Formula & Functional & Remark & Result \\
\hline
Pm-3m VTc(100) on P63/mmc Ru(10-10), fit 2 & r2SCAN+rVV10 & - & ideal work of separation (W$_{sep}$) 5.76 J/m²; minimum distance across the interface d$_{min}$ 2.17 angstrom; contact potential difference -0.839 eV \\
P4/mmm TaRu (110)/Fm-3m Au (111) stack & r2SCAN+rVV10 & - & ideal work of separation (W$_{sep}$) 3.38 J/m²; minimum distance across the interface d$_{min}$ 2.67 angstrom; contact potential difference -0.463 eV \\
P-62m NaO (0001)/P6$_{3}$/mmc MoTe$_{2}$ (0001) stack & r2SCAN+rVV10 & - & ideal work of separation (W$_{sep}$) 0.229 J/m²; minimum distance across the interface d$_{min}$ 3.16 angstrom; interface dipole (ID) -0.533 eV \\
Fm-3m Ag(111) on Pnma GeS(100) & r2SCAN+rVV10 & this method failed a lab check: work of separation & ideal work of separation (W$_{sep}$) 0.823 J/m² \\
F-43m ZnS (110)/Fm-3m BaO (100) stack & r2SCAN+rVV10 & - & ideal work of separation (W$_{sep}$) 0.584 J/m²; minimum distance across the interface d$_{min}$ 1.91 angstrom; interface dipole (ID) 1.99 eV \\
Pm-3m KMgH$_{3}$ (110)/F-43m InP (110) stack & r2SCAN+rVV10 & - & ideal work of separation (W$_{sep}$) 0.980 J/m²; minimum distance across the interface d$_{min}$ 1.90 angstrom; interface dipole (ID) -1.16 eV \\
Cmcm Y3Ge4(001) on P31c Si3N4(10-10) & r2SCAN+rVV10 & this method failed a lab check: work of separation & ideal work of separation (W$_{sep}$) 2.24 J/m² \\
Cmcm ZrGe$_{2}$ (001)/Cmce LaOS (110) stack & r2SCAN+rVV10 & this method failed a lab check: work of separation & ideal work of separation (W$_{sep}$) 1.19 J/m² \\
Cd(0001) on SnO2(110) (rutile structure) & r2SCAN+rVV10 & this method failed a lab check: a work of adhesion's change between two substrates & separation work 1.08 J/m²; work of adhesion (lesser of the work of separation and twice the metal surface energy) 0.919 J/m²; wetting angle θ 0 deg \\
Fd-3m Y2Ti2O7(100) on P21/c TaON(100) & r2SCAN+rVV10 & - & ideal work of separation (W$_{sep}$) 1.50 J/m²; minimum distance across the interface d$_{min}$ 1.92 angstrom; interface dipole (ID) -0.668 eV \\
Cmcm InI (001)/I4$_{1}$22 CdAs$_{2}$ (100) stack & r2SCAN+rVV10 & - & ideal work of separation (W$_{sep}$) 0.548 J/m²; minimum distance across the interface d$_{min}$ 2.68 angstrom; interface dipole (ID) 0.480 eV \\
F-43m CdS (111)A/R-3c Cr$_{2}$O$_{3}$ (0001) stack & r2SCAN+rVV10 & - & ideal work of separation (W$_{sep}$) 0.855 J/m²; minimum distance across the interface d$_{min}$ 2.35 angstrom; interface dipole (ID) 0.269 eV \\